thermal Ir ALD on Ir(211) using CpIr(CO)2 followed by NH3, doses: 10 Pa for 2 s then 100 Pa for 10 s, with 5 s purges; a mean-field microkinetic model on rev-vdW-DF2 (worse than guessing on published processes) (remark: this model missed its lab check; every site acts as a step edge in the model; the precursor already loosens a ligand as it lands; the model has no sink for the precursor's carbon, so any that stays limits growth; self-limited growth, with solid C favoured); net per-cycle Ir growth at 200 °C 1.4 atoms/nm²